Calculated properties

crystal	system	functional	magnetic moment summed over the atomic spheres of the WF at 180.44 fs [Bohr magnetons]	magnetic moment summed over the atomic spheres of the WF at 249.09 fs [Bohr magnetons]
initially bare W(110), then modified (added F: 7.1 per nm²)	recoil ejection of WF from the surface, kick along the outward normal to the group WF as a whole with ligands that it shared with its neighbours, which has 10 W-W, 1 W-F and 1 F-W bonds to the surface and whose W lies 1.55 Å below the highest atom, 0.85 nm² cell at 0 K, one trajectory after a recoil of 11.99 eV	r²SCAN molecular dynamics	3.71	3.86